1. iodyl disulfate in P2_1/c: r²SCAN+rVV10 computed smallest direct band-gap energy Eg,dir 3.31 eV
2. α-thorium(IV) silicate: HSE06 computed smallest direct band-gap energy Eg,dir 7.09 eV, computed Eg (with SOC) 6.97 eV, mass density 6.69 g/cm^3, formation energy with respect to competing phases -16 meV/atom; vs experiment: density 6.7 g/cm³ (thorite)
3. pyrochlore-type scandium pyrosilicate: HSE06 computed smallest direct band-gap energy Eg,dir 5.76 eV
4. LaNb(PO4)2(SO4) in Cc: HSE06 computed smallest direct band-gap energy Eg,dir 4.06 eV
5. Sn2Sb2Se5 in Pnma: HSE06 computed smallest direct band-gap energy Eg,dir 0.96 eV, computed Eg (with SOC) 0.81 eV
6. SrBi2Te4 in Pnma: HSE06 computed smallest direct band-gap energy Eg,dir 1.37 eV
7. BaSr2GaO4F in I4/mcm: HSE06 computed smallest direct band-gap energy Eg,dir 5.85 eV
8. glaserite-type Rb3YV2O8: HSE06 computed smallest direct band-gap energy Eg,dir 5.10 eV
9. CdSnGeAsP in P1: HSE06 computed smallest direct band-gap energy Eg,dir 0.65 eV, computed Eg (with SOC) 0.60 eV
10. ordered Mg0.5Cd0.5O in R-3m: r²SCANh computed smallest direct band-gap energy Eg,dir 3.37 eV, computed Eg (with SOC) 2.90 eV, mass density 6.32 g/cm^3, formation energy with respect to competing phases 61 meV/atom
11. Ba4In6O13 in Iba2: HSE06 computed smallest direct band-gap energy Eg,dir 1.63 eV
12. CsGaP in Immm: HSEsol computed smallest direct band-gap energy Eg,dir 1.13 eV, computed Eg (with SOC) 0.27 eV, mass density 4.05 g/cm^3